compound & case & method & remark & isotropic ¹¹⁹Sn hyperfine coupling a [MHz] & axial ¹¹⁹Sn hyperfine coupling b (A∥ = a + 2b) [MHz] \\
\hline
rutile SnO2 & Mo(Sn) defect, charge 0, spin 1, about C2h symmetry, nucleus: Sn with 6 O at 2.05 to 2.07 Å, 3.72 Å from the atom with the most spin, mean of 2 alike & r2SCAN on HSE06 geometries & the isotropic part lacks core polarization & -94.8 & -1.78 \\